Simulation summary

r2SCAN+rVV10 gives C24H16N2 (Cm) a convex hull distance ΔE_hull of 182 meV/atom, an atomisation energy per atom of 5.49 eV/atom and a density of 1.42 g cm⁻³. HSE06 gives PdCu2SiSe4 (I-42m) a computed energy gap of 0.00 eV. HSE06 predicts that LiH4IO6·H2O (P-1) has a computed energy gap of 4.70 eV. r2SCAN+rVV10 predicts that C12H13CdNO6S2 (P21) has a per-atom electron population of the occupied N(2p) states of 3.9, an occupied N 2p band centre relative to the VBM of -4.73 eV, a per-atom electron population of the occupied H(1s) states of 0.6, an occupied H 1s band centre relative to the VBM of -5.24 eV, a per-atom electron population of the occupied Cd(4d) states of 10 and an occupied Cd 4d band centre relative to the VBM of -6.75 eV. r2SCAN gives PtNi3Y4 (Pm) a modulus of rigidity (G) of 22.8 GPa, an E of 62.9 GPa, a Poisson's ratio of 0.38, a density of 7.30 g cm⁻³, a K of 84.7 GPa and a universal elastic anisotropy index of 1.8. r2SCAN predicts that V5W4Rh (P4/mmm) has an average partial charge on vanadium by Bader partitioning of 0.82 e, an average partial charge on tungsten by Bader partitioning of -0.72 e and an average partial charge on rhodium by Bader partitioning of -1.18 e. r2SCAN gives Cu3Pt2 (C2/m) an intraband plasma frequency of 4.97 eV, an rms band velocity at the Fermi level of 5.15 ×10⁵ m/s, a figure of merit ρ_0λ of 12.0 ×10⁻¹⁶ Ω m², a minimum plasma frequency of 4.21 eV, a plasma frequency along the direction where it is highest of 5.79 eV and a product of bulk resistivity and mean free path (ρ_0λ) along the optimal axis of 10.0 ×10⁻¹⁶ Ω m². r2SCAN predicts that Sn2Nb4CN (P-3m1) has a tin electric field gradient (V_zz) of -25.3 ×10²¹ V/m², a η_Q(Sn) of 0.00, a carbon electric field gradient (V_zz) of 0.10 ×10²¹ V/m², a η_Q(C) of 0.00 and a nitrogen electric field gradient (V_zz) of -0.02 ×10²¹ V/m².